Computed values

[ωB97M-V//ωB97X-D3(BJ)] gas-phase dissociation Ru(PhEt)(dmbd)⁻ → Ru(dmbd)⁻ + PhEt, PhEt: ethylbenzene, dmbd: 2,3-dimethylbutadiene (remark: not checked against measurements; the ion is at best metastable): dissociation energy at 0 K = 2.23 eV
[ωB97M-V//ωB97X-D3(BJ)] dissociation of gas-phase RhH(PF3)4⁺ into Rh(PF3)4⁺ and H (remark: not checked against measurements): dissociation energy at 0 K = 1.78 eV
[ωB97M-V//ωB97X-D3(BJ)] the gas-phase dissociation Rh(O2CH)3⁺ → Rh(O2CH)2⁺ + O2CH (remark: not checked against measurements; far from the other functionals; a ground state's spin is unsure): dissociation energy at 0 K = 2.51 eV
[ωB97M-V//ωB97X-D3(BJ)] TaF4(NCO)⁻(g) → TaF4(g) + NCO⁻(g) (remark: not checked against measurements): dissociation energy at 0 K = 2.56 eV
[ωB97M-V//ωB97X-D3(BJ)] the gas-phase dissociation SiF3(SH)⁺ → SiF3 + SH⁺ (remark: not checked against measurements): dissociation energy at 0 K = 3.95 eV
[ωB97M-V//ωB97X-D3(BJ)] gas-phase dissociation Mo(NMe2)2⁺ → Mo(NMe2) + NMe2⁺ (remark: not checked against measurements; a ground state's spin is unsure; the ion is taken intact, though it has a lower isomer): dissociation energy at 0 K = 6.09 eV
[ωB97M-V//ωB97X-D3(BJ)] gas-phase reaction Sc(NH2)2⁻ → Sc(NH2)⁻ + NH2 (remark: not checked against measurements): dissociation energy at 0 K = 3.99 eV
[ωB97M-V//ωB97X-D3(BJ)] dissociation of gas-phase WSCl2⁺ into WSCl⁺ and Cl (remark: not checked against measurements): dissociation energy at 0 K = 4.49 eV